binary-encounter-Bethe (BEB) theory on G0W0 levels//ωB97X-D3(BJ) run on gaseous SiH2I2, name: diiodosilane (remark: not checked against measurements) finished: total electron-impact ionization cross section at 10 eV = 0.0311 Å², total electron-impact ionization cross section at 12 eV = 1.44 Å², total electron-impact ionization cross section at 15 eV = 4.27 Å², total electron-impact ionization cross section at 20 eV = 8.20 Å², total electron-impact ionization cross section at 30 eV = 12.7 Å², total electron-impact ionization cross section at 50 eV = 15.1 Å²
binary-encounter-Bethe (BEB) theory on G0W0 levels//ωB97X-D3(BJ) run on gaseous NC4H8, name: the neutral radical of the pyrrolidino ligand (remark: not checked against measurements) finished: total electron-impact ionization cross section at 10 eV = 0.0490 Å², total electron-impact ionization cross section at 12 eV = 0.359 Å², total electron-impact ionization cross section at 15 eV = 1.57 Å², total electron-impact ionization cross section at 20 eV = 4.34 Å², total electron-impact ionization cross section at 30 eV = 8.62 Å², total electron-impact ionization cross section at 50 eV = 12.2 Å²